DFT results

Ru(cyclo[CH2CHCHCHCHCH])(CO)3* on the Ru(10-11) surface
functional: rev-vdW-DF2
remark: some starts fell apart, so it may be short-lived
shortest bond from adsorbate Ru to surface Ru: 2.69 Å
shortest bond from adsorbate C to surface Ru: 1.99 Å
shortest bond from adsorbate H to surface Ru: 1.96 Å
shortest bond from adsorbate O to surface Ru: 2.23 Å
longest Ru-C bond length within the adsorbate: 2.23 Å
longest C-C bond length within the adsorbate: 1.53 Å

dissociation of adsorbed WOI4 into WOI3* and I* on Si-terminated t-WSi2(112) (tetragonal)
functional: rev-vdW-DF2
remark: this method puts whole depositions too far uphill; the surface itself rearranges
reaction energy (each species adsorbed separately): -1.03 eV